r²SCAN gives Sc3Pd2Pt6Sn4(02-21) surface (R-3m) a surface energy of 1.0 J m-2. r²SCAN gives Sr7Nb2O12(10-10) surface (R32) a surface energy of 1.0 J m-2. r²SCAN predicts that the (100) surface of ScPd6Sn (P4/mmm) has a surface energy of 1.5 J m-2. r²SCAN predicts that the (311) surface of ScTaFe2 (Fm-3m) has a surface energy of 2.3 J m-2. r²SCAN predicts that the (103) surface of ScNiAl (Imma) (no spin) has a surface energy of 1.8 J m-2. r²SCAN predicts that Ba4ScHfTa2O12(01-12) surface (R-3m) has a surface energy of 1.4 J m-2. r²SCAN+rVV10 gives Mg2RhGa(3 3 1) surface (Fm-3m) a surface energy of 1.0 J m-2. r²SCAN predicts that TiV47Ga15BC16(0 1 0) surface (P1) has a surface energy of 2.5 J m-2. r²SCAN gives a (1 1 3)-oriented surface of Ca4Al6O12(O2) (Fmm2) (remark: may be polar) a surface energy of 1.6 J m-2. r²SCAN predicts that the (001) surface of Ba4RuO5 (Immm) has a surface energy of 0.5 J m-2. r²SCAN+rVV10 predicts that Tl4TiO4(2 1 1) surface (P4_2/n) has a surface energy of 0.4 J m-2. r²SCAN predicts that Sr11CaGdBi11Cu12S36(0 1 1) surface (Pm) has a surface energy of 0.4 J m-2. r²SCAN gives the (112) surface of TaWB2 (Pmc21) a surface energy of 3.0 J m-2. r²SCAN predicts that NiPtCuIn(1 1 0) surface (Pmmm) (spin-restricted) has a surface energy of 1.6 J m-2. r²SCAN gives AgZnGaS3(0 2 1) surface (C222_1) a surface energy of 0.5 J m-2. r²SCAN gives the (01-1) surface of La16TbIr15O48 (P-1) a surface energy of 1.4 J m-2. r²SCAN gives iridium monoboride(11-21) surface (P-6m2) a surface energy of 1.9 J m-2. r²SCAN+rVV10 gives SnGeP4N8(0 1 0) surface (Pc) a surface energy of 1.4 J m-2. r²SCAN gives pseudobrookite Ga2TiO5(0 4 3) surface a surface energy of 1.0 J m-2. r²SCAN gives the (11-20) surface of Ta3IrAl2 (P6/mmm) a surface energy of 2.5 J m-2. r²SCAN predicts that Sc8ThGe2S8(0 1 0) surface (C2) has a surface energy of 0.9 J m-2. r²SCAN gives LaNi2Ru3(11-22) surface (P6/mmm) a surface energy of 2.1 J m-2. r²SCAN predicts that CaScHf3N5(7 1 -1) surface (C2/m) has a surface energy of 1.4 J m-2. r²SCAN gives the (0001) surface of KNa11Rh6F36 (P3) (another cut) (remark: may be polar) a surface energy of 0.2 J m-2.